DFT results

| formula | symmetry | functional | result |
|---|---|---|---|
| intermetallic RuCuZnAl | Pmmm, No. 47 | DFT (r2SCAN) | Ru 4d PDOS per atom integrated over occupied states 7.9; Ru 4d-band center vs. E$_{F}$ (occupied states) -2.58 eV; Cu 3d PDOS per atom integrated over occupied states 9.7; Cu 3d-band center vs. E$_{F}$ (occupied states) -3.78 eV; Zn 3d PDOS per atom integrated over occupied states 9.9; Zn 3d-band center vs. E$_{F}$ (occupied states) -7.66 eV |
| hexagonal BaBr2 | P-62m | r²SCAN+rVV10 | Ba 5p PDOS per atom integrated over occupied states 6.0; Ba 5p-band center vs. VBM (occupied states) -11.21 eV; Br 4p PDOS per atom integrated over occupied states 5.8; Br 4p-band center vs. VBM (occupied states) -1.15 eV |